formula; symmetry; theory; effective mass of electrons [mₑ]
Mg₅SrAs₄; #164; LDA; 0.38